First-principles data

| crystal | space group | theory | result |
|---|---|---|---|
| AuSiF6 | P-1 | DFT (r2SCAN) | magnitude of the Au spin magnetic moment with spin-orbit coupling 0.59 Bohr magnetons |
| Ba2MnSbO6 | I4/mmm | r2SCAN+U | magnitude of the Mn spin magnetic moment with spin-orbit coupling 3.38 Bohr magnetons; net spin moment with SOC 4.00 μB per formula unit |
| Al3Sn(BO3)4 | R32 | DFT (r2SCAN) | magnitude of the Sn spin magnetic moment with spin-orbit coupling 0.21 Bohr magnetons |
| BiNi2O4 | Fd-3m | DFT (r2SCAN) | magnitude of the Ni spin magnetic moment with spin-orbit coupling 1.51 Bohr magnetons; net spin moment with SOC 3.11 μB per formula unit |
| Y2CoIr3 | R-3m | DFT (r2SCAN) | magnitude of the Co spin magnetic moment with spin-orbit coupling 1.74 Bohr magnetons |
| Rb2KHgF6 | P-1 | DFT (r2SCAN) | magnitude of the Hg spin magnetic moment with spin-orbit coupling 0.34 Bohr magnetons; net spin moment with SOC 0.97 μB per formula unit |
| Pt2NiGe | I4/mcm | DFT (r2SCAN) | magnitude of the Ni spin magnetic moment with spin-orbit coupling 0.44 Bohr magnetons |
| RaCoF4 | P21 | r2SCAN+U | magnitude of the Co spin magnetic moment with spin-orbit coupling 2.60 Bohr magnetons |